Simulation summary

cubic Sc<sub>4</sub>C<sub>3</sub> (space group No. 220) was studied in HSE06, where its calculated least direct gap equals 1.01 eV.

Within PBEsol, rhombohedral LiSr<sub>3</sub>VO<sub>6</sub> (space group No. 167) is found to have a magnetic moment of 0.00 μB/atom.